Computed values

r2SCAN+U predicts that FeTi₂O₂(PO₄)₂ [#14] (remark: the magnetic order is undecided) has a magnetization M of 0.27 μ_B/atom.

r2SCANh, of the electrons alone, at long wavelengths gives Ga2SiSe [I-42d] an optical anisotropy Δn of 0.059 and a refraction index of 3.204.

r2SCAN meta-GGA predicts that magnesium beryllium selenide (MgBe₂Se₃) [#9] has a κ_L along the highest-κ direction at room temperature (r2SCAN, BTE) of 20.01 W m⁻¹ K⁻¹.

r2SCAN+rVV10, from the optical spectrum predicts that Ca₃Mg₂Ni₁₃ intermetallic [#166] has a ħω_p (Drude) of 3.14 eV.

r2SCAN meta-GGA predicts that barium magnesium uranium nitride (BaMg₂UN₄) [#42] has a cell volume per atom of 15.3 A^3/atom.

HSE06 hybrid DFT gives CdGaON [#29] a cell volume per atom of 13.4 A^3/atom.

r2SCAN+rVV10 gives ScSbTe₃ [#160] a ΔE_f of -0.77 eV/atom.

r2SCAN+U predicts that manganese iron niobium oxide (MnFe₃Nb₈O₂₄) [#3] (remark: the magnetic order is undecided) has a largest local moment of 4.19 μB, a magnetization of 0.19 T and an energy gain of the FM state over the most stable alternative spin configuration of 0.0 meV per magnetic atom.

r2SCAN+rVV10 gives Cu₂ZnGeTe₂S₂ [#5] a ΔE_f of -0.35 eV/atom.

HSE06 hybrid DFT predicts that SrThV2O8 [I-4m2] has a κ_L along the highest-κ_L direction (BTE, HSE06, 300 K) of 7.31 W m⁻¹ K⁻¹ and a HSE06 isotope effect P = κ_pure/κ_nat − 1 on the lattice thermal conductivity at room temperature of 0.13 %.

Boltzmann equation in r2SCAN gives Tl2TiO3 [Pnma] a proportion of κ_L due to wave-like phonon tunnelling at room temperature (Boltzmann equation, r2SCAN) of 24.42 %, a ratio of largest to smallest principal lattice thermal conductivity at room temperature from the phonon Boltzmann equation at the r²SCAN level of 1.82, a lattice thermal conductivity along the least conductive direction at room temperature (BTE, r2SCAN) of 0.82 W m⁻¹ K⁻¹, a mean phonon Γ/ω at room temperature (r2SCAN BTE) of 6.11 % and an orientationally averaged κ_lat at room temperature from r2SCAN of 1.04 W m⁻¹ K⁻¹.

r2SCAN meta-GGA gives Mn₆Si₂B (20-21) [#189] a WF of 4.13 eV.

Meep, on r2SCAN gives MgPt₃ intermetallic [#221] a wire-grid extinction ratio (ER) at λ = 365 nm of 25.2 dB and a WGP transmittance at 365 nm of 68 %.

HSE06+D3 gives cadmium zinc telluride (Cd₄ZnTe₅) [#160] a cell volume per atom of 32.3 A^3/atom.

r2SCAN+U predicts that ilmenite sodium bismuthate(V) [#148] has a mass density of 6.49 g cm⁻³ and an energy above the lowest-energy combination of other phases of -32 meV atom⁻¹. As measured, NaBiO3 (R-3) has a density of 6.5 g/cm³ (given as relative density).

r2SCAN meta-GGA predicts that chalcopyrite silver aluminum disulfide has an a-axis lattice thermal conductivity at room temperature (r2SCAN, phonon BTE) of 1.20 W m⁻¹ K⁻¹, a b-axis lattice thermal conductivity at room temperature from the Boltzmann transport equation with r2SCAN of 1.20 W m⁻¹ K⁻¹, a c-axis lattice thermal conductivity at room temperature from the Boltzmann transport equation with r2SCAN of 1.09 W m⁻¹ K⁻¹, a phonon mean free path at 50% cumulative lattice thermal conductivity at room temperature (BTE, r2SCAN) of 6.9 nm, a r2SCAN-BTE orientationally averaged lattice thermal conductivity at room temperature in the isotopically pure limit of 1.17 W m⁻¹ K⁻¹ and a 4-phonon to total scattering rate ratio for heat-carrying modes (phonon BTE, r2SCAN, 300 K) of 30.9 %.